Simulation summary

crystal	system	functional	remark	mean tilt of the tails from the surface normal [degrees]
adsorbate-free NiAl(110)	ordered monolayer of the thiol C8H18S (R-SH → RS* + ½ H2, R = octyl), surface density 3.46 molecules per nm², 2 in each cell	rev-vdW-DF2	this kind of calculation missed its lab check; such tilts were far too large	56.5
bare rutile SnO2(110)	ordered monolayer of the carboxylic acid C7H6O2 (R-COOH → RCOO* + H*, R = phenyl, H* on a surface anion), surface density 3.11 molecules per nm², 2 in each cell	rev-vdW-DF2	this kind of calculation missed its lab check; sensitive to the slab's thickness; such tilts were far too large	23
clean tantalum (110) surface	ordered monolayer of the carboxylic acid C7H6O2 (R-COOH → RCOO* + ½ H2, R = phenyl), surface density 4.35 molecules per nm², 2 in each cell	rev-vdW-DF2	this kind of calculation missed its lab check; such tilts were far too large; a carboxylate has bent over, and binds through its carbon too	20
clean silver (111) surface	ordered monolayer of the phosphonic acid C8H19O3P (R-PO(OH)2 → RPO3* + H2, R = octyl), surface density 3.97 molecules per nm², 2 in each cell	rev-vdW-DF2	this kind of calculation missed its lab check; such tilts were far too large	45.5